Calculated properties

At the DFT (r2SCAN) level, TbAl2 in P6/mmm shows a density of 5.61 g/cm³ and a density of states at the Fermi energy of 0.381 per eV per atom. As measured, TbAl2 (Fd-3m) has a density of 5.807 g/cm³ (X-ray density).

At the r2SCAN+U level, Li5Fe3F12 in P1 shows a maximum atomic magnetic moment μ_max of 4.07 Bohr magnetons, a magnetic polarization J of 0.28 T and an energy gain of the FM state over the most stable alternative spin configuration of -14 meV per magnetic atom.

At the DFT (r2SCAN) level, KCuZnS2 in I-4m2 shows a magnetic moment per atom of 0.00 Bohr magnetons per atom.

According to DFT (r2SCAN), KUOsO6 in F-43m has a density of 7.18 g/cm³ and an atomization energy per atom of 5.74 eV per atom.

At the r2SCAN+U level, Mg2Ni3O8 in R3m (no spin) shows a volume of 10.2 Å³/atom.

According to DFT (r2SCAN), MgCu2-type GdAl2 has a maximum atomic magnetic moment μ_max of 7.34 Bohr magnetons, a magnetic polarization J of 1.44 T, an unsigned degree of spin polarisation at EF of 9 % and an energy gain of the FM state over the most stable alternative spin configuration of 21 meV per magnetic atom. Experiment gives GdAl2 (Fd-3m) a saturation moment per atom of 2.32 μB (C15).

At the DFT (PBE) level, 1T-Li2MnO2 shows a maximum atomic magnetic moment μ_max of 4.11 Bohr magnetons, a magnetic polarization J of 0.00 T and an energy gain of the FM state over the most stable alternative spin configuration of -66 meV per magnetic atom.

At the HSE06+D3 level, TlTaO4 in I41/a shows a volume of 11.8 Å³/atom.

According to DFT (r2SCAN), ScBC in P-6m2 has an enthalpy of formation of -0.67 eV per atom.

At the optB86b-vdW level, BCl3 in P63/m shows a density of 1.93 g/cm³ and a signed distance to the hull of all other phases (positive above) of -327 meV atom⁻¹. Experiment gives BCl3 (hexagonal, P63) a density of 1.8 g/cm³ (calculated from unit cell).

According to r2SCAN+rVV10, O1-CoO2 in P-3m1 (no spin) has a density of 5.52 g/cm³, an atomization energy per atom of 4.57 eV per atom and a density of states at the Fermi energy of 0.898 per eV per atom.

At the r2SCAN+rVV10 level, B1 common salt shows a density of 2.25 g/cm³, a signed distance to the hull of all other phases (positive above) of -508 meV atom⁻¹ and an atomization energy per atom of 3.37 eV per atom. In experiments on it, the density is 2.17 g/cm³ (rock salt) and the cohesive energy is 3.4 eV per atom (rock-salt).

According to DFT (r2SCAN), Li3BiS3 in R3c has a calculated bandgap energy of 3.00 eV.

According to DFT (r2SCAN), Ti5Si3O in P63/mcm has a shear modulus μ of 125 GPa and a Young's modulus of 303 GPa.

At the DFT (PBEsol) level, EuScO3 in R3c shows a f → unoccupied band transition energy within Hubbard-I of 8.1 eV.

At the DFT (r2SCAN) level, TiNbN2 in I41/amd shows a volume of 10.1 Å³/atom.